First-principles data

We ran GGA-PBEsol on a (010)-oriented surface of MoSi<sub>4</sub>W (Cmmm, #65) (3.9 Å film) and found that its surface formation energy is 2.64 J/m2.

When a (10-11)-oriented surface of ilmenite-type CdO<sub>3</sub>Ti (4.3 Å film) is calculated with GGA-PBEsol, the surface formation energy is 1.01 J/m2.

When a (110)-oriented surface of sphalerite SeZn (14.2 Å film) is calculated with Stillinger-Weber (force field), the surface formation energy is 0.95 J/m2. As measured, the (110) surface of SeZn (F-43m) has a surface energy of 0.6 J/m² ((110) face, fracture energy, fracture experiments).

We ran GGA-PBE on a (0001)-oriented surface of Se<sub>4</sub>Ti<sub>3</sub> (P6<sub>3</sub>/m, #176) (8.9 Å film) and found that its surface formation energy is 0.76 J/m2.

When a (100)-oriented surface of CoNi<sub>2</sub>Si<sub>6</sub> (I4/mmm, #139) (3.8 Å film) is calculated with r²SCAN (remark: doubtful: it includes the strain energy of another functional's geometry), the surface formation energy is 1.63 J/m2.

We ran GGA-PBEsol on a (001)-oriented surface of InN<sub>2</sub>Sc (I4<sub>1</sub>/amd, #141) (9.1 Å film) and found that its surface formation energy is 1.10 J/m2.

We ran LDA on a (100)-oriented surface of O'3-NaNiO<sub>2</sub> (C2/m, #12) (5.0 Å film) (remark: doubtful: it includes the strain energy of another functional's geometry) and found that its surface formation energy is 1.12 J/m2.

When the (110) surface of Th (Fm-3m) (5.3 Å film) is calculated with PET-OMat-S (machine-learned potential), the surface formation energy is 1.13 J/m2.

When a (11-20)-oriented surface of AgPd<sub>2</sub>Sn<sub>2</sub> (P3m1, #156) (4.4 Å film) is calculated with r²SCAN (remark: doubtful: it includes the strain energy of another functional's geometry), the surface formation energy is 0.87 J/m2.

We ran GGA-PBEsol on a (010)-oriented surface of α-SSn (Pnma, #62) (10.1 Å film) (remark: doubtful: this method may have relaxed the cell to another structure than the given one) and found that its surface formation energy is 0.46 J/m2.

When the (100) surface of LaCuOSe (P4/nmm) (6.0 Å film) is calculated with vdW-DF-C09, the surface formation energy is 1.14 J/m2.

When a (110)-oriented surface of GeO<sub>4</sub>Si (C222<sub>1</sub>, #20) (10.0 Å film) is calculated with vdW-DF-cx (remark: doubtful: it includes the strain energy of another functional's geometry), the surface formation energy is 0.97 J/m2.